Calculated properties

[binary-encounter-Bethe (BEB) theory on G0W0 levels//ωB97X-D3(BJ)] gaseous SnCl3(OPh), name: trichloro(phenoxo)tin (remark: not checked against measurements): electron energy at the peak of the ionization cross section = 72 eV
[LAK on r²SCAN geometries] amorphous In-Ga-Zn oxide (In:Ga:Zn = 1:4:1), O atom (neighbours Ga at 1.86 Å (which has 5 O), Zn at 1.96 Å (4 O), Ga at 1.98 Å (5 O), Ga at 2.22 Å (4 O); 2.44 Å from the defect) at interstitial H (charge -1; as H on metal; nearest metals Ga at 1.6 Å, Zn at 2.4 Å, Ga at 2.8 Å, Zn at 2.9 Å and Ga at 3.0 Å) (remark: such values missed their lab check; a learned potential made the glass; usually not the lowest form at this charge): quadrupole coupling C_Q of ¹⁷O = 2.70 MHz, field-gradient asymmetry η = 0.82
[r²SCAN on r²SCAN+rVV10 geometries] hydroxylated wurtzite ZnO(0001), with 5.6 bridging OH per nm², Cl atom (bonded to Zn of the surface) of reacted SiH2Cl2 (split into ClH2Si (on O) and Cl (on Zn)), coverage 0.92 per nm² (remark: the slab has an unscreened polarization field; other products may be lower): Bader charge of Cl (ground state) = -0.69 e, Bader charge of Cl (with the core hole, counting its charge) = 0.01 e, adsorbate's gain of Bader electrons with the core hole (which overstates the charge transfer) = 0.27
[PBEsol] SnS-type SnSiSSe monolayer in which Si and Se sit on the upper side and Sn and S on the lower side, in a form that is relaxed from a start with the two planes slid opposite ways, and the metals close together between the chalcogens, on the polar form's lattice (remark: not checked against measurements): energy relative to the polar form = -117.51 meV per 4-atom cell
[HSE06] rutile SnO2, substitutional Os impurity at the Sn site, charge +1, spin 3/2, about D2h symmetry, nucleus: Sn with 6 O at 2.05 to 2.12 Å, 3.72 Å from the atom with the most spin, mean of 4 alike (remark: the isotropic part lacks core polarization): principal ¹¹⁹Sn hyperfine value (smallest in size) = -13.1 MHz, principal ¹¹⁹Sn hyperfine value (middle in size) = -13.1 MHz, principal ¹¹⁹Sn hyperfine value (largest in size) = -18.2 MHz
[r²SCAN+rVV10] fluorinated monoclinic ZrO2(-111), with 18.0 F per nm², band of the Zr-F stretch of F bonded to two Zr (mixed with the antisymmetric Zr-F stretch of F bonded to three Zr; the lower in wavenumber of 2 such; 3 modes per cell), cell covering 1.3 square nanometres (remark: not checked against measurements; less sure, as it couples to atoms that were held): infrared intensity (per cell, field normal to the surface) = 3.0 km/mol
[HSE06] aluminum nitride AlN, substitutional Ti impurity at the Al site adjacent to a substitutional Si impurity at the Al site, charge +1, spin 1/2, about C1 symmetry, nucleus: Al with 4 N at 1.86 to 1.95 Å, 3.15 Å from the atom with the most spin (remark: the isotropic part lacks core polarization): principal ²⁷Al hyperfine value (smallest in size) = 7.27 MHz, principal ²⁷Al hyperfine value (middle in size) = 7.92 MHz, principal ²⁷Al hyperfine value (largest in size) = 10.4 MHz
[HSE06-D3(BJ)//r²SCAN+rVV10] α-cristobalite SiO2(101) surface with 4.9 single silanol groups/nm², reaction Si-O-H* + SiCl4 → Si-O-SiCl3* + HCl (next cycle's ligand exchange; following O-H* + SiCl4 → O-SiCl3* + HCl and then O-SiCl3* + H2O → O-SiCl2(OH)* + HCl and then O-SiCl2(OH)* + H2O → O-SiCl(OH)2* + HCl and then O-SiCl(OH)2* + H2O → O-Si(OH)3* + HCl; the grafted Si is bonded to one O of the surface), calculated in a cell of 1.63 square nanometers (remark: not checked against measurements): adsorption energy before reaction (negative if bound) = -0.53 eV, reaction energy (from the separated reactants to the separated products) = -0.22 eV, reaction energy (from the separated reactants to the separated products, at the best site found) = -0.64 eV, reaction energy (from the separated reactants to the adsorbed products, before desorption) = -0.61 eV, desorption energy of the gaseous product = 0.40 eV
[DD-PBE0] O-site vacancy in 14:1 In:Si amorphous oxide (cation atomic ratio), EF at the CBM, referenced to ½O2 (remark: a learned potential made the glass; not checked against measurements; some of its traps are shallow in r2SCAN, and may ionise in a larger cell): standard deviation over sites of the formation energy (charge 0) = 0.65 eV
[r²SCAN] β-SiC, substitutional Sc impurity at the Si site, net spin moment: 0 μB for charge +1, 1 μB for charge 0 (remark: the spin is unsure; may be a broken-symmetry spin state; one charge would lose its carrier to a band): mass-weighted displacement ΔQ between the charge states (+1/0) = 1.01 amu^½ Å, largest displacement of an atom between the charge states (+1/0) = 0.14 Å
[RPBE on rescaled r²SCAN geometries] tungsten carbide W2C (P-31m, #162), N in an interstitial position, N_C plus the kicked-out C atom, p_NH3 = p_H2 = 1 bar, competing compounds not considered (remark: not checked against measurements; the lowest interstitial has a host atom off its site, which may take a high barrier to reach; in the undisturbed crystal it would dissolve less, bind to vacancies more strongly and perhaps move faster): log10 of the solubility in N atoms per host atom (100 °C) = -25.0, log10 of the solubility in N atoms per host atom (400 °C) = -13.2, log10 of the solubility in N atoms per host atom (800 °C) = -7.6
[HSE06] gallium arsenide GaAs, vacant Ga site adjacent to a substitutional S impurity at the As site, net spin moment: 1 μB for charge -1, 0 μB for charge -2 (remark: such values missed their lab check): relaxation energy (charge -1, from the geometry of charge -2) = 0.13 eV, Huang Rhys factor (charge -1, from the geometry of charge -2) = 9.9, effective phonon energy (charge -1, along the -1/-2 configuration coordinate) = 12 meV, relaxation energy (charge -2, from the geometry of charge -1) = 0.16 eV, Huang Rhys factor (charge -2, from the geometry of charge -1) = 12, effective phonon energy (charge -2, along the -1/-2 configuration coordinate) = 13 meV